Calculated properties

PET-MAD-S 1.6+D3(BJ) (machine-learned potential) predicts that Sb4S3SeTe2 (space group R3m, no. 160) has a volume per atom of 27 Å3/atom.

vdW-DF3-opt1 gives Ti2CuAl3 (space group Cmmm, no. 65) (lattice fixed to that of Ti2PtAl3) an average DOS within approximately ±0.2 eV of the Fermi level of 0.553 states/eV per atom.

r2SCAN gives half-Heusler TiPtGe (space group F-43m) (+3% biaxial strain in the (110) plane) a static dielectric constant κ of 24.

SevenNet-0+D3(BJ) (machine-learned potential) predicts that LiLaSn2O6 (space group R3) has a Hill-averaged shear modulus GH of 58.91 GPa, a Young's modulus E in the Hill approximation of 153.5 GPa, a stiffness matrix element C11 of 215.7 GPa, a stiffness matrix element C12 of 94.94 GPa, a stiffness matrix element C13 of 89.20 GPa and a stiffness matrix element C33 of 190.4 GPa.

SevenNet-0 (machine-learned potential) gives L12 Ni3Co a volume per atom of 11 Å3/atom.

HSE06 gives Zr2VAl3 (space group R-3m, no. 166) (-2.4% strain applied along the [0001] axis) (remark: doubtful) a lowest zone-center optical phonon frequency (negative if imaginary) of 135.6 cm⁻¹.

r2SCAN gives Nb2WMo (space group Pmmm, no. 47) a S-wave velocity of the polycrystalline material of 2.538 km s⁻¹ and a Debye temperature from elastic constants of 332.6 K.

MS2 gives Li3YAs2 (space group P-3m1, no. 164) a volume per atom of 17 Å3/atom.

HSE06 gives TiCu3Ga4 (space group P4/mmm, no. 123) (remark: without LO-TO splitting) a maximum zone-center phonon frequency (no LO-TO splitting) of 269 cm⁻¹.

r2SCAN predicts that TiRhAl2 (space group P-6m2) has a calculated density of 5.582 g/cc, an average distance from each atom to its closest neighbor of 2.610 angstrom, a length of lattice vector a of 2.899 angstrom, a lattice constant c of 8.372 angstrom and a Rh-site bond length averaged over the 12 nearest neighbours of 2.719 angstrom.

Measurements on CrF3 (R-3c) find an ordered moment of 3 μB (for Cr, 4.2 K). mTASK predicts that CrF3 (space group R-3c, no. 167) has a largest single-site spin moment (m_max) of 3.060 μB.

RPA@r2SCAN predicts that HfTiMnCo (space group P4mm, no. 99) has a formation enthalpy of -0.3 eV atom⁻¹.

MACE-MPA-0 (machine-learned potential) gives Ba2LiO3 (space group Immm, no. 71) a lowest zone-center optical phonon frequency (negative if imaginary) of 62.00 cm⁻¹.

HSE06 predicts that CaHf2Ir2 (space group I4/mmm) has an average DOS within approximately ±0.2 eV of the Fermi level of 0.494 states/eV per atom, a Hill-averaged shear modulus GH of 34.27 GPa, a Young's modulus E in the Hill approximation of 94.49 GPa, a stiffness matrix element C11 of 158.1 GPa, a stiffness matrix element C12 of 127.4 GPa and a stiffness matrix element C13 of 97.10 GPa.

PBEsol predicts that AsGa2Al2N5 (space group R3m) (on the lattice of InGa2Al2N5) (remark: without LO-TO splitting) has a maximum zone-center phonon frequency (no LO-TO splitting) of 729 cm⁻¹.

HSE06 gives C5Ge4Si3 (space group P3m1, no. 156) (remark: doubtful: it includes the strain energy of another functional's geometry) a formation enthalpy of 0.7 eV atom⁻¹.

PBEsol gives BaV2PdO8 (space group P-3, no. 147) (ε_biax = +1% in the (11-20) plane) (remark: without LO-TO splitting) a maximum zone-center phonon frequency (no LO-TO splitting) of 928 cm⁻¹.

Experiment gives unstrained TiO2 (anatase, I41/amd) a refractive index of 2.55 (in air). Experiment gives unstrained TiO2 (rutile, P42/mnm) an electronic permittivity of 7.37 (weighted mean over directions). r2SCAN gives baddeleyite TiO2 (shear strain of +3% between the [100] and [010] directions) a lowest zone-center optical phonon frequency (negative if imaginary) of 129.5 cm⁻¹, a direction-averaged optical dielectric constant of 6.882 and a n∞ (orientational average) of 2.623.

HSE06 predicts that Ba2Ni2In (space group R-3m, no. 166) has a lowest zone-center optical phonon frequency (negative if imaginary) of 36.22 cm⁻¹.

SevenNet-l3i5 (machine-learned potential) predicts that TiAgCu (space group I4mm, no. 107) has a Hill-averaged shear modulus GH of 25.90 GPa, a Young's modulus E in the Hill approximation of 72.61 GPa, a stiffness matrix element C11 of 133.6 GPa, a stiffness matrix element C12 of 127.7 GPa, a stiffness matrix element C13 of 114.4 GPa and a stiffness matrix element C33 of 130.3 GPa.

PBEsol gives Sn6SiO8 (space group F-43m, no. 216) a direction-averaged optical dielectric constant of 5.716, a n∞ (orientational average) of 2.391 and a birefringence (ne − no) of 0.000.

PET-OMat-S (machine-learned potential) predicts that FePt2Zn (space group P4/mmm, no. 123) has a compression modulus of 181 GPa.

r2SCAN gives Lu4Si3GeO14 (space group Pm, no. 6) (remark: doubtful) an orientationally averaged effective hole mass (harmonic average) of 2.199 m_0.

PBEsol predicts that Nb2WMoC4 (space group P3m1) has a volume per atom of 11 Å3/atom.